First-principles data

BeSiN2 (space group P-6m2) by GGA-PBE => DOS near E_F (about ±0.2 eV) 0.105 states/eV per atom
LaScBr4Cl2 (space group Pm), +1.5% [001] uniaxial strain, lateral dimensions fixed by r²SCAN => mean nearest-neighbor separation 2.790 Å, minimum first-shell coordination distance d_min of La 2.807 Å, d_max from La to its first coordination shell 3.591 Å